Simulation summary

Compound	Symmetry	System	Method	Remark	Surface formation energy [J m⁻²]
Sc6PtSe5	C2/m	(010) surface, 17.2 Å film	HSE06	doubtful: it includes the strain energy of another functional's geometry	0.8
Al₄Co₂Ru₃Nb(110)	P4mm	4.2 Å film	HSE06	doubtful: it includes the strain energy of another functional's geometry	2.1